Relaxed structures from a DFT study of interstitial Ni in Al7BN8 (Cm)

They can include metastable forms and reference structures, such as a clean host or a free molecule. Learned potentials proposed many of the starting structures, and made any amorphous part.

A periodic cell (Al42B6N48Ni, charge -2, net moment 2 μB), relaxed in DD-RSH-CAM with forces of up to 0.15 eV/Å left:
97
Lattice="9.7657 0 0.0055 4.8829 -9.1373 0.0027 -0.0177 0 -10.5579" pbc="T T T"
N 3.163 -0.002 -10.551
Al 9.903 -9.111 -10.545
Al 5.011 -6.128 -10.523
N 12.911 -6.104 -10.54
Al 9.735 -0.042 -10.532
Al 7.399 -4.626 -9.754
Al 7.396 -1.412 -9.84
Al 2.559 -4.597 -9.668
N 10.471 -4.604 -9.69
Al 2.615 -1.525 -9.685
N 10.556 -1.528 -9.731
N 5.499 -7.668 -9.624
Al 7.385 -7.678 -9.634
N 10.395 -7.58 -9.631
Al 12.288 -7.594 -9.623
N 5.517 -4.567 -9.615
N 5.523 -1.536 -9.633
N 8.351 -0.815 -8.382
N 8.108 -4.875 -8.084
Ni 8.077 -2.838 -8.06
Al 10.044 -1.388 -7.969
Al 4.913 -7.646 -7.857
Al 9.864 -7.633 -7.855
Al 9.926 -4.638 -7.92
N 7.955 -7.832 -7.778
N 3.029 -4.659 -7.801
Al 4.943 -4.611 -7.823
Al 4.988 -1.548 -7.827
N 3.058 -1.431 -7.799
N 12.782 -7.362 -7.749
N 5.804 -9.099 -6.978
B 7.384 -9.12 -6.982
Al 12.306 -9.134 -7.05
Al 7.398 -6.175 -7.026
N 5.55 -6.125 -6.993
N 10.622 -6.107 -6.995
B 12.229 -6.099 -6.991
Al 2.471 -3.044 -6.966
N 10.352 -3.022 -7.024
N 5.569 -0.017 -7.002
N 5.495 -3.106 -6.815
B 6.954 -2.807 -6.506
N 12.748 -6.074 -5.39
N 3.009 -0.022 -5.389
Al 4.872 -6.111 -5.276
N 7.99 -6.109 -5.271
Al 9.871 -6.095 -5.268
Al 9.674 -3.042 -5.265
Al 0.13 -0.009 -5.268
Al 4.89 -0.013 -5.282
N 8.017 -0.008 -5.291
N 3.025 -3.055 -5.207
N 7.72 -3.086 -5.207
Al 4.861 -3.083 -5.099
N 5.496 -7.608 -4.358
Al 7.374 -7.614 -4.376
N 10.375 -7.64 -4.377
Al 12.257 -7.633 -4.407
N 10.335 -4.554 -4.376
N 10.353 -1.546 -4.367
Al 7.323 -4.679 -4.282
Al 2.442 -4.559 -4.336
N 5.447 -4.64 -4.308
Al 2.456 -1.549 -4.335
N 5.457 -1.5 -4.331
Al 7.344 -1.446 -4.306
Al 4.936 -7.668 -2.579
N 12.788 -7.678 -2.585
Al 9.817 -7.584 -2.595
Al 9.764 -4.502 -2.589
Al 9.77 -1.603 -2.583
N 7.907 -7.559 -2.549
N 7.852 -4.873 -2.476
Al 4.977 -4.595 -2.526
N 3.069 -4.441 -2.513
N 3.071 -1.672 -2.512
Al 4.981 -1.523 -2.544
N 7.851 -1.24 -2.509
B 12.221 -9.06 -1.775
Al 7.497 -3.053 -1.808
N 10.559 -9.092 -1.747
N 5.686 -6.155 -1.713
B 7.339 -6.168 -1.728
N 10.417 -6.062 -1.748
Al 12.26 -6.076 -1.708
B 2.515 -3.062 -1.722
N 5.62 -3.055 -1.724
N 10.713 -3.062 -1.726
N 0.644 -0.051 -1.729
Al 2.486 -0.043 -1.704
N 12.735 -9.04 -0.292
N 7.876 -6.172 -0.191
N 3.11 -3.071 -0.136
Al 9.787 -6.091 -0.018
Al 4.98 -3.062 0
Al 9.998 -3.055 -0.001
N 8.091 -3.038 -0.008

A periodic cell (Al42B6N48Ni, charge +2, net moment 2 μB), relaxed in HSE06 with forces of up to 0.16 eV/Å left:
97
Lattice="9.7657 0 0.0055 4.8829 -9.1373 0.0027 -0.0177 0 -10.5579" pbc="T T T"
Al 9.918 -9.132 -10.536
Al 5.035 -6.117 -10.539
Al 4.912 -3.056 -10.547
N 8.04 -3.056 -10.484
Al 2.55 -4.596 -9.714
Al 7.399 -4.649 -9.736
N 10.465 -4.618 -9.724
Al 2.55 -1.516 -9.713
Al 7.399 -1.464 -9.736
N 10.465 -1.494 -9.724
N 5.513 -7.657 -9.623
Al 7.399 -7.687 -9.646
N 10.396 -7.591 -9.621
Al 12.282 -7.563 -9.643
N 5.517 -4.556 -9.608
N 5.516 -1.556 -9.608
N 8.141 -4.901 -8.043
Al 10.015 -4.761 -7.965
Al 10.016 -1.351 -7.965
N 8.142 -1.213 -8.043
Al 9.849 -7.662 -7.852
Al 4.966 -7.588 -7.854
Al 4.895 -4.646 -7.872
Al 4.895 -1.465 -7.872
N 7.943 -7.847 -7.78
N 12.825 -7.404 -7.776
N 3.002 -4.669 -7.82
N 3.003 -1.443 -7.82
Ni 8.241 -3.056 -7.591
N 10.271 -3.056 -7.086
N 5.772 -9.081 -6.982
B 7.36 -9.108 -6.977
Al 12.29 -9.036 -6.998
Al 7.407 -6.215 -7.001
N 10.654 -6.167 -6.979
N 5.565 -6.078 -6.981
B 12.242 -6.142 -6.974
Al 2.439 -3.057 -7.027
N 5.566 -0.034 -6.981
N 5.544 -3.055 -6.862
B 6.742 -3.056 -6.223
N 12.757 -6.089 -5.395
N 2.992 -0.025 -5.401
Al 4.999 -9.124 -5.264
Al 4.88 -6.102 -5.27
N 8.003 -6.109 -5.258
Al 9.881 -6.125 -5.261
N 2.963 -3.056 -5.257
N 7.788 -3.057 -5.337
Al 9.819 -3.056 -5.27
Al 4.88 -0.01 -5.269
N 8.003 -0.004 -5.258
Al 4.761 -3.056 -5.044
N 10.385 -7.657 -4.358
N 5.503 -7.592 -4.361
Al 7.382 -7.618 -4.366
Al 12.264 -7.632 -4.363
N 10.327 -4.563 -4.371
Al 2.439 -1.53 -4.351
N 10.327 -1.548 -4.371
Al 7.342 -4.73 -4.251
N 5.473 -4.592 -4.329
Al 12.205 -4.583 -4.345
N 5.473 -1.52 -4.328
Al 7.342 -1.383 -4.25
Al 4.963 -7.632 -2.586
Al 9.847 -7.618 -2.583
Al 9.848 -4.593 -2.567
Al 9.849 -1.519 -2.567
N 12.813 -7.752 -2.538
N 7.93 -7.498 -2.54
N 7.937 -4.711 -2.486
Al 4.954 -4.58 -2.529
N 3.041 -4.444 -2.537
N 3.04 -1.669 -2.537
Al 4.954 -1.532 -2.528
N 7.939 -1.403 -2.486
N 10.613 -3.055 -1.762
N 10.614 -9.136 -1.733
B 12.245 -9.094 -1.709
B 7.362 -6.156 -1.713
N 5.731 -6.112 -1.736
N 10.453 -6.11 -1.74
Al 12.288 -6.108 -1.71
B 2.48 -3.056 -1.743
N 5.573 -3.056 -1.704
Al 7.41 -3.057 -1.679
N 0.687 -0.001 -1.745
Al 2.523 -0.005 -1.716
N 12.769 -9.09 -0.191
N 7.886 -6.161 -0.194
N 3.045 -3.056 -0.173
Al 4.911 -9.13 -0.032
Al 9.793 -6.119 -0.029
N 12.955 -6.101 0.004
Al 9.958 -3.056 0.003
N 3.19 -0.012 -0.002

A periodic cell (Al42B6N48Ni), relaxed in HSE06 with forces of up to 0.11 eV/Å left:
97
Lattice="9.7657 0 0.0055 4.8829 -9.1373 0.0027 -0.0177 0 -10.5579" pbc="T T T"
N 8.035 -9.134 -10.543
Al 9.897 -9.117 -10.531
Al 5.014 -6.112 -10.534
N 12.919 -6.095 -10.54
Al 4.897 -3.046 -10.547
N 8.044 -3.046 -10.522
Al 9.942 -3.046 -10.542
Al 7.367 -4.645 -9.759
Al 7.367 -1.447 -9.758
Al 2.551 -4.589 -9.667
N 10.465 -4.595 -9.69
Al 2.552 -1.503 -9.667
N 10.466 -1.496 -9.69
Al 7.391 -7.663 -9.635
N 5.504 -7.647 -9.621
N 10.387 -7.582 -9.618
Al 12.273 -7.566 -9.632
N 5.491 -4.552 -9.625
N 5.491 -1.539 -9.624
N 8.11 -4.93 -8.091
Ni 7.972 -3.047 -8.057
N 8.111 -1.163 -8.089
Al 9.943 -4.644 -7.915
Al 9.944 -1.448 -7.915
N 7.937 -7.844 -7.777
Al 4.964 -7.601 -7.844
Al 9.847 -7.628 -7.842
N 12.819 -7.386 -7.773
N 3.053 -4.667 -7.797
Al 4.963 -4.59 -7.834
Al 4.963 -1.501 -7.834
N 3.053 -1.426 -7.796
N 5.765 -9.114 -6.994
Al 12.289 -9.029 -6.999
Al 7.406 -6.201 -7.002
N 5.566 -6.089 -6.976
N 10.648 -6.114 -6.991
B 12.25 -6.093 -6.99
Al 2.488 -3.047 -6.976
N 10.393 -3.046 -7.013
B 2.485 0.001 -6.995
N 5.566 -0.002 -6.976
N 5.606 -3.044 -6.832
B 7.055 -3.046 -6.522
N 12.757 -6.077 -5.386
N 2.991 -0.016 -5.392
Al 9.763 -9.136 -5.262
Al 4.88 -6.093 -5.266
N 8.008 -6.091 -5.258
Al 9.892 -6.091 -5.262
Al 9.736 -3.046 -5.289
Al 0.126 0 -5.268
N 8.008 -0.001 -5.258
N 3.06 -3.046 -5.223
N 7.777 -3.046 -5.23
Al 4.895 -3.045 -5.108
N 5.503 -7.594 -4.361
Al 7.384 -7.601 -4.373
N 10.386 -7.634 -4.358
Al 12.267 -7.629 -4.371
N 10.349 -4.541 -4.36
N 10.349 -1.55 -4.36
Al 7.346 -4.66 -4.285
N 5.472 -4.609 -4.31
Al 2.465 -4.548 -4.349
Al 2.464 -1.544 -4.349
N 5.472 -1.482 -4.309
Al 7.347 -1.432 -4.284
Al 4.962 -7.627 -2.585
Al 9.845 -7.603 -2.582
Al 9.846 -4.584 -2.571
Al 9.847 -1.508 -2.571
N 12.81 -7.729 -2.54
N 7.928 -7.501 -2.543
N 7.931 -4.718 -2.492
Al 4.951 -4.57 -2.535
N 3.037 -4.434 -2.512
N 3.036 -1.659 -2.512
Al 4.951 -1.52 -2.535
N 7.931 -1.375 -2.492
N 10.609 -3.045 -1.75
N 5.56 -9.131 -1.724
N 10.603 -9.121 -1.728
B 12.247 -9.093 -1.72
N 5.72 -6.106 -1.731
B 7.364 -6.136 -1.723
N 10.443 -6.097 -1.722
Al 12.279 -6.093 -1.698
B 2.474 -3.047 -1.728
N 5.572 -3.045 -1.703
Al 7.413 -3.046 -1.702
Al 2.513 0.001 -1.704
N 12.763 -9.077 -0.208
N 7.88 -6.154 -0.212
N 3.034 -3.046 -0.148
Al 9.789 -6.089 0.001
Al 0.023 -0.003 -0.005

A periodic cell (Al42B6N48Ni, charge -1, net moment 1 μB), relaxed in HSE06 with forces of up to 0.15 eV/Å left:
97
Lattice="9.7657 0 0.0055 4.8829 -9.1373 0.0027 -0.0177 0 -10.5579" pbc="T T T"
N 3.15 -0.02 -10.553
Al 9.82 -6.099 -10.506
N 8.053 -3.031 -10.549
N 7.99 -6.092 -10.233
N 5.519 -7.677 -9.65
Al 12.306 -7.598 -9.656
Al 2.56 -4.61 -9.664
N 5.506 -4.566 -9.658
N 5.526 -1.563 -9.663
Al 2.527 -1.516 -9.659
Al 7.407 -1.535 -9.659
N 10.414 -1.518 -9.653
Al 7.407 -7.689 -9.591
N 10.441 -7.628 -9.641
N 10.464 -4.582 -9.634
Al 7.389 -4.498 -9.551
Al 9.864 -7.653 -7.877
Al 4.992 -7.631 -7.873
Al 4.982 -4.602 -7.872
Al 9.878 -4.567 -7.874
Al 9.866 -1.559 -7.88
Al 4.986 -1.535 -7.882
N 7.946 -7.812 -7.767
N 12.841 -7.493 -7.806
N 3.075 -4.724 -7.809
N 7.954 -4.397 -7.758
N 7.954 -1.638 -7.835
N 3.07 -1.429 -7.823
N 5.592 -6.114 -7.023
Al 7.435 -6.101 -7.016
N 10.625 -6.116 -7.049
B 12.263 -6.12 -7.026
Al 2.53 -3.07 -7
N 5.73 -3.061 -7.045
B 7.382 -3.061 -6.989
N 10.458 -3.059 -7.001
N 0.852 -0.035 -7.042
B 2.492 -0.036 -7.009
N 5.571 -0.025 -7.013
Al 7.41 -0.015 -7.01
N 7.864 -3.046 -5.48
N 12.786 -6.13 -5.442
N 2.987 -0.051 -5.441
Al 4.912 -6.127 -5.309
N 8.069 -6.109 -5.294
Al 9.939 -6.112 -5.291
N 3.177 -3.06 -5.282
Al 5.051 -3.063 -5.287
Al 9.763 -3.096 -5.287
Al 0.133 -0.059 -5.304
Al 4.887 -0.027 -5.304
N 8.025 -0.027 -5.283
Al 7.368 -7.613 -4.454
N 5.482 -7.652 -4.413
N 10.387 -7.665 -4.387
Al 12.261 -7.669 -4.408
Al 2.576 -4.571 -4.412
N 5.511 -4.617 -4.394
Al 7.409 -4.616 -4.372
N 10.493 -4.582 -4.429
Al 2.506 -1.59 -4.382
N 10.382 -1.592 -4.368
N 5.52 -1.517 -4.379
Al 7.403 -1.524 -4.387
N 8.227 -4.019 -2.848
Al 4.868 -7.758 -2.653
N 12.759 -7.751 -2.558
N 7.895 -7.727 -2.645
Al 9.828 -7.618 -2.607
Al 4.992 -4.607 -2.612
Al 9.988 -4.506 -2.646
Al 4.969 -1.551 -2.607
Al 9.824 -1.581 -2.594
N 3.078 -4.471 -2.547
N 3.072 -1.714 -2.538
N 7.907 -1.244 -2.526
B 7.065 -6.452 -2.329
B 12.224 -9.104 -1.791
N 5.593 -6.26 -1.838
N 5.702 -0.005 -1.764
N 10.433 -6.103 -1.738
Al 12.293 -6.105 -1.722
N 5.57 -3.068 -1.749
B 2.516 -3.045 -1.732
N 10.71 -3.037 -1.728
Al 7.398 -2.851 -1.735
N 0.659 -0.067 -1.747
Al 2.496 -0.113 -1.713
Ni 7.941 -5.148 -1.336
N 12.785 -9.132 -0.132
N 3.052 -3.056 -0.138
Al 5.082 -6.138 -0.016
N 12.952 -6.108 0.003
Al 4.934 -3.065 -0.024
Al 9.961 -3.07 0.003
Al 0.028 -0.028 -0.023
Al 5.051 -0.009 -0.002

A periodic cell (Al42B6N48Ni, charge -2), relaxed in HSE06 with forces of up to 0.12 eV/Å left:
97
Lattice="9.7657 0 0.0055 4.8829 -9.1373 0.0027 -0.0177 0 -10.5579" pbc="T T T"
Al 9.811 -6.092 -10.517
N 12.939 -6.103 -10.549
N 8.049 -3.008 -10.536
N 3.146 -0.023 -10.548
N 7.984 -6.09 -10.242
N 5.519 -7.678 -9.652
Al 12.305 -7.593 -9.653
Al 2.561 -4.605 -9.661
N 5.509 -4.561 -9.66
N 5.529 -1.556 -9.664
Al 2.529 -1.517 -9.653
N 10.418 -1.517 -9.651
Al 7.404 -7.687 -9.597
N 10.437 -7.622 -9.642
N 10.463 -4.579 -9.633
Al 7.392 -4.491 -9.563
Al 7.411 -1.516 -9.649
Al 9.858 -7.651 -7.877
Al 4.992 -7.633 -7.874
Al 4.98 -4.602 -7.875
Al 9.872 -4.566 -7.871
Al 9.862 -1.559 -7.877
Al 4.986 -1.537 -7.882
N 7.939 -7.82 -7.774
N 12.841 -7.494 -7.806
N 3.074 -4.721 -7.807
N 7.948 -4.389 -7.767
N 7.961 -1.61 -7.844
N 3.073 -1.439 -7.823
N 10.636 -6.117 -7.06
N 5.724 -3.065 -7.052
N 5.59 -6.114 -7.026
Al 7.435 -6.094 -7.026
B 12.263 -6.12 -7.028
Al 2.522 -3.067 -6.992
B 7.375 -3.093 -6.96
N 10.448 -3.063 -6.992
N 0.848 -0.034 -7.042
B 2.49 -0.018 -6.996
N 5.564 -0.022 -7.012
Al 7.406 -0.016 -7.007
N 7.844 -3.057 -5.487
N 8.114 -6.127 -5.352
N 12.785 -6.136 -5.448
N 2.979 -0.039 -5.443
Al 4.906 -6.134 -5.309
Al 9.961 -6.118 -5.299
N 3.181 -3.051 -5.283
Al 5.068 -3.066 -5.288
Al 9.718 -3.128 -5.268
Al 0.128 -0.076 -5.303
Al 4.879 -0.021 -5.298
N 8.021 -0.042 -5.282
N 5.461 -7.669 -4.425
N 10.407 -7.668 -4.386
Al 12.275 -7.681 -4.405
Al 7.362 -7.564 -4.426
Al 2.591 -4.566 -4.415
N 5.464 -4.617 -4.396
N 10.511 -4.596 -4.424
Al 2.497 -1.585 -4.386
Al 7.399 -1.557 -4.392
N 10.372 -1.609 -4.368
N 5.511 -1.514 -4.378
Al 7.364 -4.85 -4.172
N 8.287 -3.933 -2.856
Al 4.889 -7.745 -2.651
N 7.925 -7.751 -2.638
N 12.77 -7.746 -2.555
Al 9.824 -7.622 -2.612
Al 4.975 -4.61 -2.608
Al 10.013 -4.504 -2.637
Al 9.804 -1.6 -2.596
Al 4.972 -1.546 -2.607
B 7.065 -6.376 -2.527
N 3.066 -4.46 -2.537
N 3.075 -1.717 -2.537
N 7.895 -1.23 -2.523
B 12.224 -9.096 -1.793
N 5.588 -6.237 -1.833
N 0.657 -0.075 -1.751
N 5.707 0.001 -1.76
N 10.449 -6.11 -1.738
Al 12.304 -6.106 -1.718
N 5.572 -3.066 -1.75
B 2.523 -3.04 -1.734
N 10.724 -3.031 -1.716
Al 7.402 -2.841 -1.725
Al 2.498 -0.107 -1.716
Ni 7.953 -5.138 -1.359
N 12.785 -9.12 -0.131
N 3.06 -3.054 -0.127
Al 5.093 -6.135 -0.024
Al 4.936 -3.06 -0.023
Al 9.955 -3.067 0.002
Al 0.028 -0.028 -0.026
Al 5.047 -0.004 -0.004

A periodic cell (Al42B6N48Ni, charge -4), relaxed in HSE06:
97
Lattice="9.7657 0 0.0055 4.8829 -9.1373 0.0027 -0.0177 0 -10.5579" pbc="T T T"
Al 9.877 -9.107 -10.528
Al 4.994 -6.122 -10.531
N 12.899 -6.029 -10.507
Al 4.879 -3.046 -10.53
N 3.133 -0.062 -10.511
Al 7.401 -4.638 -9.815
Al 7.401 -1.455 -9.815
N 5.533 -4.58 -9.658
N 10.501 -4.58 -9.696
N 5.534 -1.511 -9.659
N 10.502 -1.512 -9.695
N 5.495 -7.661 -9.614
Al 7.387 -7.703 -9.612
N 10.378 -7.568 -9.612
Al 12.27 -7.525 -9.609
Al 2.622 -4.428 -9.593
Al 2.622 -1.663 -9.592
N 8.155 -4.923 -8.13
Ni 8.042 -3.048 -8.141
N 8.152 -1.174 -8.128
Al 9.998 -4.659 -7.917
Al 4.849 -4.528 -7.897
Al 4.849 -1.563 -7.897
Al 9.996 -1.434 -7.917
N 7.92 -7.77 -7.754
Al 9.826 -7.652 -7.834
Al 4.944 -7.578 -7.837
N 12.805 -7.459 -7.751
N 2.974 -4.883 -7.676
N 2.975 -1.208 -7.674
Al 2.558 -3.046 -7.154
N 5.73 -9.06 -6.973
B 7.365 -9.069 -6.959
Al 12.28 -9.102 -7.001
N 10.614 -6.17 -6.969
B 12.247 -6.16 -6.956
Al 7.397 -6.127 -7.005
N 5.546 -6.037 -7.003
N 10.419 -3.046 -7.029
N 5.546 -0.054 -7.003
N 5.574 -3.045 -6.871
B 7.015 -3.045 -6.668
N 7.882 -9.095 -5.35
N 7.774 -3.045 -5.448
Al 4.982 -9.123 -5.26
Al 4.894 -6.072 -5.269
Al 9.864 -6.106 -5.256
N 12.765 -6.134 -5.348
N 3.066 -3.046 -5.299
Al 9.721 -3.046 -5.291
Al 4.894 -0.019 -5.268
N 7.984 -6.049 -5.237
N 7.985 -0.042 -5.237
Al 4.903 -3.046 -5.133
Al 2.472 -4.556 -4.402
N 10.361 -4.561 -4.395
Al 2.471 -1.537 -4.402
N 10.361 -1.53 -4.396
Al 12.256 -7.659 -4.338
N 5.488 -7.585 -4.35
Al 7.374 -7.569 -4.34
N 10.37 -7.644 -4.347
N 5.502 -4.59 -4.324
N 5.502 -1.501 -4.322
Al 7.41 -4.527 -4.225
Al 7.411 -1.565 -4.223
Al 4.931 -7.657 -2.569
Al 9.815 -7.572 -2.566
Al 9.726 -4.488 -2.616
N 3.077 -4.442 -2.595
N 3.075 -1.651 -2.595
Al 9.727 -1.605 -2.616
N 7.907 -7.587 -2.517
N 12.788 -7.642 -2.515
Al 4.996 -4.575 -2.539
Al 4.996 -1.517 -2.539
N 7.85 -4.966 -2.42
N 7.851 -1.125 -2.418
Al 7.506 -3.045 -1.907
B 2.517 -3.045 -1.813
N 10.676 -3.046 -1.787
N 10.56 -9.067 -1.711
B 12.239 -9.003 -1.704
N 5.678 -6.163 -1.713
B 7.355 -6.226 -1.707
N 10.418 -6.036 -1.743
Al 12.263 -6.006 -1.69
N 5.617 -3.046 -1.707
N 0.653 -0.055 -1.749
Al 2.499 -0.086 -1.695
N 3.047 -3.045 -0.37
N 12.77 -9.007 -0.173
N 7.887 -6.221 -0.177
N 8.11 -3.046 -0.082
Al 9.798 -6.068 -0.004
Al 10.011 -3.046 -0.031
Al 0.032 -0.024 -0.01

A periodic cell (Al42B6N48Ni, charge +2, net moment 2 μB), relaxed in DD-RSH-CAM with forces of up to 0.19 eV/Å left:
97
Lattice="9.7657 0 0.0055 4.8829 -9.1373 0.0027 -0.0177 0 -10.5579" pbc="T T T"
Al 9.914 -9.132 -10.535
Al 5.031 -6.118 -10.538
Al 4.914 -3.056 -10.545
N 8.038 -3.056 -10.476
Al 7.401 -4.665 -9.745
Al 2.551 -4.594 -9.713
N 10.468 -4.616 -9.725
Al 2.551 -1.518 -9.713
N 10.468 -1.496 -9.724
Al 7.401 -1.448 -9.745
N 5.514 -7.655 -9.625
Al 7.399 -7.688 -9.646
N 10.398 -7.593 -9.622
Al 12.282 -7.562 -9.642
N 5.52 -4.557 -9.61
N 5.519 -1.555 -9.61
N 8.147 -4.923 -8.064
N 8.147 -1.191 -8.063
Al 10.013 -4.761 -7.967
Al 10.013 -1.351 -7.966
Al 9.849 -7.662 -7.853
Al 4.966 -7.587 -7.856
Al 4.899 -4.65 -7.874
Al 4.898 -1.462 -7.874
N 7.941 -7.849 -7.776
N 12.823 -7.402 -7.773
N 3.012 -4.66 -7.824
N 3.012 -1.452 -7.823
Ni 8.214 -3.057 -7.632
N 10.27 -3.057 -7.087
N 5.77 -9.081 -6.981
B 7.357 -9.101 -6.973
Al 12.291 -9.039 -7.001
Al 7.408 -6.212 -7.004
N 10.653 -6.167 -6.978
N 5.565 -6.08 -6.982
B 12.239 -6.149 -6.97
Al 2.431 -3.057 -7.029
N 5.566 -0.032 -6.982
N 5.579 -3.055 -6.857
B 6.709 -3.055 -6.134
N 12.758 -6.09 -5.393
N 2.992 -0.024 -5.399
Al 4.995 -9.125 -5.262
Al 4.88 -6.103 -5.272
N 8 -6.107 -5.258
Al 9.878 -6.124 -5.26
N 2.955 -3.056 -5.256
N 7.79 -3.057 -5.318
Al 9.825 -3.056 -5.274
Al 4.88 -0.009 -5.272
N 8 -0.006 -5.258
Al 4.74 -3.056 -5.03
N 10.384 -7.657 -4.36
N 5.501 -7.593 -4.362
Al 7.379 -7.616 -4.37
Al 12.262 -7.635 -4.367
N 10.325 -4.564 -4.371
Al 2.433 -1.529 -4.352
N 10.325 -1.547 -4.371
N 5.471 -4.589 -4.331
Al 12.199 -4.584 -4.346
N 5.472 -1.522 -4.33
Al 7.343 -4.732 -4.244
Al 7.344 -1.381 -4.243
Al 4.966 -7.634 -2.586
Al 9.85 -7.615 -2.584
Al 9.851 -4.595 -2.566
Al 9.851 -1.516 -2.567
N 12.815 -7.747 -2.543
N 7.933 -7.504 -2.545
N 7.94 -4.708 -2.486
Al 4.958 -4.579 -2.527
N 3.044 -4.445 -2.54
N 3.043 -1.668 -2.541
Al 4.957 -1.532 -2.527
N 7.941 -1.405 -2.486
N 10.61 -3.055 -1.762
N 10.611 -9.135 -1.732
B 12.247 -9.089 -1.711
B 7.365 -6.16 -1.714
N 5.728 -6.113 -1.735
N 10.455 -6.11 -1.738
Al 12.288 -6.106 -1.709
B 2.48 -3.057 -1.746
N 5.575 -3.055 -1.702
Al 7.411 -3.056 -1.672
N 0.689 -0.001 -1.744
Al 2.522 -0.007 -1.714
N 12.773 -9.083 -0.201
N 7.89 -6.168 -0.204
N 3.047 -3.056 -0.172
Al 4.914 -9.131 -0.03
Al 9.797 -6.119 -0.028
N 12.953 -6.1 0.004
Al 9.958 -3.056 0.002
N 3.188 -0.012 -0.001

A periodic cell (Al42B6N48Ni), relaxed in DD-RSH-CAM:
97
Lattice="9.7657 0 0.0055 4.8829 -9.1373 0.0027 -0.0177 0 -10.5579" pbc="T T T"
N 8.036 -9.135 -10.545
Al 9.896 -9.118 -10.527
Al 5.013 -6.11 -10.53
N 12.919 -6.094 -10.542
Al 4.907 -3.046 -10.544
N 8.045 -3.046 -10.515
Al 9.946 -3.046 -10.542
Al 7.374 -4.654 -9.761
Al 7.375 -1.439 -9.761
Al 2.55 -4.59 -9.669
N 10.466 -4.597 -9.692
Al 2.551 -1.502 -9.669
N 10.466 -1.494 -9.692
Al 7.391 -7.667 -9.637
N 5.506 -7.646 -9.622
N 10.389 -7.582 -9.619
Al 12.274 -7.563 -9.634
N 5.499 -4.553 -9.62
N 5.499 -1.538 -9.62
N 8.117 -4.928 -8.097
Ni 7.994 -3.047 -8.057
N 8.117 -1.166 -8.096
Al 9.948 -4.654 -7.918
Al 9.948 -1.438 -7.918
N 7.939 -7.838 -7.779
Al 4.967 -7.594 -7.846
Al 9.85 -7.635 -7.843
N 12.822 -7.392 -7.775
N 3.049 -4.666 -7.797
Al 4.961 -4.587 -7.83
Al 4.961 -1.505 -7.829
N 3.049 -1.426 -7.796
N 5.762 -9.11 -6.995
B 7.366 -9.135 -6.992
Al 12.292 -9.037 -7.005
Al 7.409 -6.193 -7.008
N 5.567 -6.085 -6.977
N 10.644 -6.118 -6.992
B 12.248 -6.095 -6.989
Al 2.481 -3.047 -6.972
N 10.384 -3.046 -7.023
N 5.567 -0.005 -6.977
N 5.589 -3.044 -6.817
B 7.045 -3.046 -6.517
N 12.76 -6.078 -5.384
N 2.994 -0.015 -5.39
Al 9.766 -9.136 -5.263
Al 4.883 -6.093 -5.266
N 8.008 -6.089 -5.26
Al 9.891 -6.092 -5.261
Al 9.727 -3.046 -5.293
Al 0.125 0.001 -5.266
N 8.008 -0.003 -5.26
N 3.054 -3.046 -5.22
N 7.765 -3.046 -5.218
Al 4.888 -3.045 -5.103
N 5.502 -7.596 -4.36
Al 7.382 -7.598 -4.378
N 10.385 -7.633 -4.357
Al 12.264 -7.632 -4.375
Al 2.459 -4.547 -4.351
N 10.345 -4.541 -4.362
N 10.345 -1.55 -4.362
Al 2.459 -1.545 -4.351
Al 7.34 -4.659 -4.283
N 5.465 -4.609 -4.307
N 5.466 -1.482 -4.306
Al 7.34 -1.433 -4.283
Al 4.963 -7.626 -2.585
Al 9.846 -7.603 -2.582
Al 9.847 -4.585 -2.573
Al 9.848 -1.506 -2.572
N 12.811 -7.728 -2.544
N 7.929 -7.503 -2.547
N 7.931 -4.716 -2.492
Al 4.952 -4.57 -2.534
N 3.038 -4.437 -2.513
N 3.037 -1.655 -2.514
Al 4.951 -1.521 -2.534
N 7.932 -1.377 -2.491
N 5.561 -9.13 -1.727
Al 7.395 -9.136 -1.702
N 10.602 -9.121 -1.723
B 12.247 -9.093 -1.719
N 5.719 -6.106 -1.727
B 7.364 -6.136 -1.722
N 10.444 -6.097 -1.724
Al 12.278 -6.094 -1.699
B 2.476 -3.047 -1.726
N 5.57 -3.045 -1.703
Al 7.409 -3.046 -1.696
N 10.609 -3.045 -1.749
N 12.768 -9.074 -0.206
N 7.885 -6.156 -0.209
N 3.041 -3.046 -0.144
Al 9.793 -6.092 -0.004
Al 0.028 0 -0.009
